DFT results

Compound, Symmetry, Functional, Remark, Result
ZnMnO2, Pmc21, r2SCAN meta-GGA, -, density ρ 5.11 g/cm³; E_hull (compound itself excluded from the hull) 17 meV per atom; cohesion energy 4.35 eV atom⁻¹
P63/mmc MoS2(0001) on Pnma MoO3(100), -, r²SCAN+rVV10 with HSE06 band edges, -, valence band discontinuity ΔE_v (positive if higher in the film) 2.83 eV; conduction band discontinuity ΔE_c (positive if higher in the film) 1.07 eV
Ca2SiO4(100) with a CaO(100) overlayer, -, r²SCAN+rVV10 with HSE06 band edges, -, valence band discontinuity ΔE_v (positive if higher in the film) 0.998 eV; conduction band discontinuity ΔE_c (positive if higher in the film) 0.380 eV
1L InSe in contact with CuZn(110), -, r²SCAN+rVV10 with HSE06 band edges, "this method failed a lab check: a barrier's change between two contacts, against spectra", Schottky barrier height for electrons 0.252 eV; Schottky barrier height for holes 2.16 eV